First-principles data

LDA gives tetragonal Bi5Al3Ga2 (I-4m2) a VRH shear modulus G of 25.73 GPa, an isotropic Young's modulus in the Voigt–Reuss–Hill (VRH) scheme of 65.21 GPa, a C11 of 85.20 GPa, a C12 of 20.52 GPa, a C13 of 34.60 GPa and a C33 of 70.01 GPa.
PET-OMat-S (machine-learned potential) predicts that orthorhombic AlIn2BSb4 (Amm2) has a VRH shear modulus G of 23.68 GPa, an isotropic Young's modulus in the Voigt–Reuss–Hill (VRH) scheme of 61.19 GPa, a Poisson's ratio (Voigt–Reuss–Hill average) of 0.292, an estimated Vickers hardness (empirical correlation) of 3.575 GPa, a polycrystalline longitudinal elastic wave velocity vl of 3.922 km s⁻¹ and an isotropic aggregate VS of 2.126 km s⁻¹.
PET-OMAD-S (machine-learned potential) gives tetragonal Sn2MoNb5 (P-4m2) a VRH shear modulus G of 61.69 GPa, an isotropic Young's modulus in the Voigt–Reuss–Hill (VRH) scheme of 164.5 GPa, a C11 of 267.7 GPa, a C12 of 115.9 GPa, a C13 of 106.8 GPa and a C33 of 283.1 GPa.
PET-MAD-S 1.6 (machine-learned potential) predicts that rhombohedral HgZn4S5 (R3m) has a VRH shear modulus G of 28.10 GPa, an isotropic Young's modulus in the Voigt–Reuss–Hill (VRH) scheme of 74.34 GPa, a C11 of 111.1 GPa, a C12 of 49.00 GPa, a C13 of 43.80 GPa and a C33 of 134.8 GPa.
MACE-MPA-0 (machine-learned potential) predicts that MgCuCd2Se4 (I-42m) has a VRH shear modulus G of 13.99 GPa, an isotropic Young's modulus in the Voigt–Reuss–Hill (VRH) scheme of 37.70 GPa, a C11 of 49.98 GPa, a C12 of 34.97 GPa, a C13 of 36.52 GPa and a C33 of 54.13 GPa.
r2SCAN gives cubic Ga2Sc6C (Fm-3m) a VRH shear modulus G of 56.29 GPa, an isotropic Young's modulus in the Voigt–Reuss–Hill (VRH) scheme of 136.7 GPa, a C11 of 138.5 GPa, a C12 of 50.40 GPa, a C44 of 66.32 GPa and a Poisson's ratio (Voigt–Reuss–Hill average) of 0.214.
PET-OMAD-S (machine-learned potential) gives orthorhombic NbCu3S2Te2 (Cmm2) a VRH shear modulus G of 23.92 GPa, an isotropic Young's modulus in the Voigt–Reuss–Hill (VRH) scheme of 59.79 GPa, a Poisson's ratio (Voigt–Reuss–Hill average) of 0.250, a polycrystalline longitudinal elastic wave velocity vl of 3.593 km s⁻¹, an isotropic aggregate VS of 2.075 km s⁻¹ and a Debye temperature from elastic constants of 242.9 K.
LDA gives As2SSe2 (R-3m) a VRH shear modulus G of 31.33 GPa, an isotropic Young's modulus in the Voigt–Reuss–Hill (VRH) scheme of 77.11 GPa, a C11 of 138.3 GPa, a C12 of 31.81 GPa and a C13 of 25.92 GPa.
PET-OMAD-S (machine-learned potential) gives monoclinic BiAl2PTe4 (P2/m) a VRH shear modulus G of 17.88 GPa, an isotropic Young's modulus in the Voigt–Reuss–Hill (VRH) scheme of 48.55 GPa, a Poisson's ratio (Voigt–Reuss–Hill average) of 0.358, a polycrystalline longitudinal elastic wave velocity vl of 3.538 km s⁻¹, an isotropic aggregate VS of 1.665 km s⁻¹ and a Debye temperature from elastic constants of 188.6 K.
PBEsol gives tetragonal Na3KTe2 (P-4m2) a VRH shear modulus G of 8.11 GPa, an isotropic Young's modulus in the Voigt–Reuss–Hill (VRH) scheme of 21.19 GPa, a C11 of 30.38 GPa, a C12 of 12.29 GPa and a C13 of 11.96 GPa.
PET-MAD-S 1.6 (machine-learned potential) gives monoclinic SnZnPbMgTe4 (P2/m) a VRH shear modulus G of 22.16 GPa, an isotropic Young's modulus in the Voigt–Reuss–Hill (VRH) scheme of 57.00 GPa, a Poisson's ratio (Voigt–Reuss–Hill average) of 0.286, a polycrystalline longitudinal elastic wave velocity vl of 3.347 km s⁻¹, an isotropic aggregate VS of 1.833 km s⁻¹ and a Debye temperature from elastic constants of 197.7 K.
SevenNet-0 (machine-learned potential) gives Ni3PtAl8 (Pm-3m) a VRH shear modulus G of 31.39 GPa, an isotropic Young's modulus in the Voigt–Reuss–Hill (VRH) scheme of 86.35 GPa, an ω_max(Γ) of the simulation cell of 342.9 1/cm, a mixing energy relative to PtAl2 and NiAl2 in the Fm-3m structure of 19.79 meV/atom, a Poisson's ratio (Voigt–Reuss–Hill average) of 0.375 and a polycrystalline longitudinal elastic wave velocity vl of 5.492 km s⁻¹.
PET-MAD-S 1.6 (machine-learned potential) predicts that CdHg3S3Te (R3m) has a VRH shear modulus G of 12.82 GPa, an isotropic Young's modulus in the Voigt–Reuss–Hill (VRH) scheme of 35.39 GPa, a C11 of 68.96 GPa, a C12 of 37.29 GPa, a C13 of 39.27 GPa and a C33 of 75.89 GPa.
PET-OMAD-S (machine-learned potential) gives Al5As4Sb (Imm2) a VRH shear modulus G of 34.33 GPa, an isotropic Young's modulus in the Voigt–Reuss–Hill (VRH) scheme of 87.14 GPa, a Poisson's ratio (Voigt–Reuss–Hill average) of 0.269, an estimated Vickers hardness (empirical correlation) of 5.184 GPa, a polycrystalline longitudinal elastic wave velocity vl of 5.316 km s⁻¹ and an isotropic aggregate VS of 2.988 km s⁻¹.
PBEsol predicts that MgCuP (P4/nmm) has a VRH shear modulus G of 47.57 GPa, an isotropic Young's modulus in the Voigt–Reuss–Hill (VRH) scheme of 123.3 GPa, a C11 of 183.7 GPa, a C12 of 31.95 GPa, a C13 of 75.86 GPa and a C33 of 173.8 GPa.
SevenNet-l3i5 (machine-learned potential) gives Ti4CuAgAl6 (C2/m) a VRH shear modulus G of 41.80 GPa, an isotropic Young's modulus in the Voigt–Reuss–Hill (VRH) scheme of 111.0 GPa, an ω_max(Γ) of the simulation cell of 332.9 1/cm, a mixing energy relative to Ti2AgAl3 and Ti2CuAl3 in the Cmmm structure of 10.74 meV/atom, a Poisson's ratio (Voigt–Reuss–Hill average) of 0.328 and a polycrystalline longitudinal elastic wave velocity vl of 5.973 km s⁻¹.
PET-OMat-S (machine-learned potential) predicts that orthorhombic Al4Zn2Lu2SiGe (Amm2) has a VRH shear modulus G of 11.93 GPa, an isotropic Young's modulus in the Voigt–Reuss–Hill (VRH) scheme of 34.06 GPa, a Poisson's ratio (Voigt–Reuss–Hill average) of 0.427, a polycrystalline longitudinal elastic wave velocity vl of 3.860 km s⁻¹, an isotropic aggregate VS of 1.375 km s⁻¹ and a Debye temperature from elastic constants of 177.0 K.
MACE-MPA-0+D3(BJ) (machine-learned potential) gives orthorhombic Hg2CdS3 (Cmc2_1) a VRH shear modulus G of 12.01 GPa, an isotropic Young's modulus in the Voigt–Reuss–Hill (VRH) scheme of 33.59 GPa, a Poisson's ratio (Voigt–Reuss–Hill average) of 0.398, a polycrystalline longitudinal elastic wave velocity vl of 3.292 km s⁻¹, an isotropic aggregate VS of 1.356 km s⁻¹ and a Debye temperature from elastic constants of 154.6 K.
AM05 predicts that rhombohedral CdSiF6 (R-3) has a VRH shear modulus G of 22.73 GPa, an isotropic Young's modulus in the Voigt–Reuss–Hill (VRH) scheme of 52.01 GPa, a C11 of 49.57 GPa, a C12 of -5.61 GPa and a C13 of 18.96 GPa.
PET-OMAD-S (machine-learned potential) predicts that PdIn (Pm-3m) has a VRH shear modulus G of 35.70 GPa, an isotropic Young's modulus in the Voigt–Reuss–Hill (VRH) scheme of 97.89 GPa, a C11 of 149.7 GPa, a C12 of 114.8 GPa, a C44 of 57.46 GPa and a Poisson's ratio (Voigt–Reuss–Hill average) of 0.371.
PBEsol predicts that tetragonal MgTeO4 (I-4) has a VRH shear modulus G of 5.49 GPa, an isotropic Young's modulus in the Voigt–Reuss–Hill (VRH) scheme of 13.95 GPa, a C11 of 24.64 GPa, a C12 of -0.94 GPa and a C13 of 7.94 GPa.
PET-OMAD-S (machine-learned potential) predicts that tetragonal LiCsSe (P4/nmm) has a VRH shear modulus G of 13.79 GPa, an isotropic Young's modulus in the Voigt–Reuss–Hill (VRH) scheme of 33.77 GPa, a C11 of 39.43 GPa, a C12 of 12.18 GPa, a C13 of 13.70 GPa and a C33 of 27.70 GPa.
SevenNet-0 (machine-learned potential) gives monoclinic Zr3Ca2O8 (C2/m) a VRH shear modulus G of 42.32 GPa, an isotropic Young's modulus in the Voigt–Reuss–Hill (VRH) scheme of 111.9 GPa, a Poisson's ratio (Voigt–Reuss–Hill average) of 0.322, a polycrystalline longitudinal elastic wave velocity vl of 6.213 km s⁻¹, an isotropic aggregate VS of 3.184 km s⁻¹ and a Debye temperature from elastic constants of 433.1 K.
SevenNet-0 (machine-learned potential) gives orthorhombic PbHf3 (Cmcm) (remark: doubtful) a VRH shear modulus G of 17.20 GPa, an isotropic Young's modulus in the Voigt–Reuss–Hill (VRH) scheme of 48.96 GPa, a Poisson's ratio (Voigt–Reuss–Hill average) of 0.423, a polycrystalline longitudinal elastic wave velocity vl of 3.077 km s⁻¹, an isotropic aggregate VS of 1.121 km s⁻¹ and a Debye temperature from elastic constants of 134.2 K.